At the r²SCAN level, Mg4Zn7O11 (Cc) shows a calculated band-gap energy of 2.2 eV.
At the r²SCAN level, Ni2Pt (#139) shows a mean atomic volume of 12 Å³ per atom.
According to HSE06, Ge2SiC (#122) has a magnetization M of 0.0 μB per atom.
At the r2SCAN+rVV10 level, post-aragonite strontium carbonate (#59) shows a theoretical density of 4.30 g cm⁻³, an energy relative to competing phases of 78 meV atom⁻¹ and an atomization energy per atom of 6.05 eV atom⁻¹. In the lab, SrCO3 (Pnma) shows a density of 3.7 g/cm³ (288 to 298 K).
At the PBEsol level, V4W5S (#63) shows a theoretical density of 13.46 g cm⁻³, an energy relative to competing phases of 27 meV atom⁻¹ and a Fermi-level density of states of 0.47 per eV per atom.
According to r²SCAN, KSr5Mn6O18 (#193) has a magnetization M of 0.0 μB per atom.
According to HSE06, Na3Sr2YW4Re2O24 (I-4) has a magnetization M of 0.0 μB per atom.
According to r2SCAN+rVV10, CuHg2Cd8MoTe8Se4 (#8) has a ΔEf of -0.4 eV atom⁻¹.
At the DD-RSH-CAM with spin-orbit coupling level, CaSiAs2 (#122) shows a calculated band-gap energy of 1.6 eV.
According to r²SCAN, the (111) facet of pyrochlore gadolinium stannate has a surface energy per unit area of 1.4 J/m².
At the r²SCAN level, the (110) surface of NiGa2 (Im-3m) (no spin) shows a surface energy per unit area of 1.2 J/m².
According to r²SCAN, Mo3IrZn (#65) has a magnetization M of 0.0 μB per atom.
According to LDA, SrCa2CuZn2Si3 (Cmcm) has a mean E_vac for a set of vacancies of 2.05 eV.
According to r²SCAN, the (20-21) facet of LaAg35 (#187) has a surface energy per unit area of 0.9 J/m².
At the HSE06 level, K2MgSnS4 (#121) shows a calculated band-gap energy of 3.6 eV.
According to r²SCAN, AgOsO3 (#167) has a ΔEf of -0.7 eV atom⁻¹.
At the r²SCAN level, CuBe2AlS4 (#31) shows a mean atomic volume of 16 Å³ per atom.
According to HSE06, Ge2Si17 (R3) has a calculated smallest direct gap of 1.41 eV, a bandgap calculated with spin–orbit coupling (SOC) of 1.09 eV, a theoretical density of 2.67 g cm⁻³ and an energy relative to competing phases of 5 meV atom⁻¹.
According to r2SCAN+rVV10, cesium hexafluorotantalate (#148) has a mean atomic volume of 17 Å³ per atom.
According to HSE06, calcium indate (#227) has a magnetization M of 0.0 μB per atom.
At the HSE06+D3 level, WMoSe2S2 (#36) shows a magnetization M of 0.0 μB per atom.
At the the study of adsorption in HSE06+D4 (starting from r2SCAN's structures) level, the (100) facet of alpha-MnC2O4·2H2O shows an adsorption energy E_ads of CO calculated using HSE06 with the D4 dispersion correction of -0.21 eV.
According to the study of adsorption in HSE06 (starting from r2SCAN's structures), the (001) facet of Zr3In (#51) has a HSE06 ΔE_ads(H) of -0.29 eV.
At the TASK level, TiTa2Co2CuInSn2 (#44) shows a calculated offset of the lowest direct gap above the band gap from the TASK meta-GGA of 0.06 eV.
At the r²SCAN level, TiVRe10N6 (P-6m2) shows a G-modulus of 238 GPa and a modulus of elasticity in tension of 596 GPa.
According to a learned potential, on a structure that the potential relaxed and DFT didn't, Ni4Si7B (#215) has a V_MLIP (MLIP-relaxed geometry, not DFT-relaxed) of 12.35 Å³ per atom, an energy of formation ΔEf from a machine-learned interatomic potential at the geometry optimized with that potential rather than DFT of -0.191 eV atom⁻¹ and an energy relative to competing phases from a machine-learning potential, on a geometry optimized with the potential but not with DFT of 132 meV atom⁻¹.
At the PBEsol level, the (10-11) facet of CaNi3B2 (#191) (non-spin-polarized) shows a surface energy per unit area of 1.8 J/m².
At the r²SCAN level, the (01-12) facet of Ag8Ru8O27 (#160) shows a surface energy per unit area of 0.9 J/m².
According to r2SCAN+rVV10, CsAgHfTe2S (#11) has a B0 of 32 GPa.
According to r2SCAN+rVV10, Mg30HgZnSe31 (#6) has a magnetization M of 0.0 μB per atom.
At the the study of a defect in HSE06 (with r2SCAN+rVV10's lattice and size correction) level, a hydrogen interstitial defect in Cs5Cd3F11 (#123) shows an EC − ED of interstitial hydrogen (HSE06) of 0.61 eV, an EA − E_VBM of the defect (HSE06) of 5.10 eV, a HSE06 energy separation between the deepest defect level and the nearest band edge of 0.61 eV and a HSE06 ΔE_form(H_i, q = +1) at the top of the valence band with the chemical potential taken from H2 gas of -3.00 eV.
At the r²SCAN level, the (102) surface of TaPt2 (Pnma) shows a surface energy per unit area of 2.4 J/m².